non-crystalline SiO₂ with free OH at an areal density of 1.4 nm⁻², etch step (*O)3Si(OH) + HF(g) + HF(g) → (*O)3SiF + HF(g) + H2O(g) (HF replacing OH, with a second HF as the proton's relay), Si center with Si-O distances of 1.62, 1.63, 1.65 and 1.66 Å before reaction, 1.62 Å bond cleaved, 1.45 nm² simulation cell
functional: rev-vdW-DF2//r2SCAN+rVV10
remark: not checked against measurements; one patch of a glass that a learned potential made; one site of one small amorphous model; the surface is metastable, as it has a lower form
co-adsorption energy of both molecules before reaction (negative if bound): -1.31 eV
reaction energy (from the separated reactants to the separated products): -0.36 eV
reaction energy (from the separated reactants to the adsorbed products, before desorption): -0.82 eV
desorption energy of both gaseous products: 0.45 eV